First-principles data

MnFe in Pm-3m, #221, neutral Fe_Mn, 32-atom cell, Fe-rich | PET-OMat-S (machine-learned potential) | formation energy 0.06 eV
CdHgTe2 in R3m, #160, neutral Hg_Te (next to 1 Cd and 3 Hg), 28-atom cell, from the pure elements | WC (remark: doubtful: it includes the strain energy of another functional's geometry) | formation energy 2.99 eV
Sc4SnO8 in C2/m, #12, neutral V_O (next to 2 Sc and 1 Sn), 26-atom cell, from the pure elements | MACE-MPA-0+D3(BJ) (machine-learned potential) | formation energy 4.95 eV
In4Se3S in P3m1, #156, neutral S_Se (site 3 of 3), 32-atom cell, from the pure elements | MACE-MPA-0+D3(BJ) (machine-learned potential) | formation energy -0.18 eV
W3MoGeSi7 in Cm, #8, neutral V_Si (site 7 of 7), 36-atom cell, from the pure elements | r2SCAN+rVV10 (remark: doubtful: it includes the strain energy of another functional's geometry) | formation energy 2.91 eV
Ta5NbN6 in Pm, #6, neutral C_i, 24-atom cell, from the pure elements | DFT (PBE) (remark: doubtful: it includes the strain energy of another functional's geometry) | formation energy 2.94 eV
InGaAlAs3 in P3m1, #156, neutral In_Al, 24-atom cell, from the pure elements | rVV10 (remark: doubtful: it includes the strain energy of another functional's geometry) | formation energy 0.86 eV
NaCl-type BaS, neutral V_Ba, 32-atom cell, Ba-rich | DFT (PBEsol) (remark: doubtful: it includes the strain energy of another functional's geometry) | formation energy 7.87 eV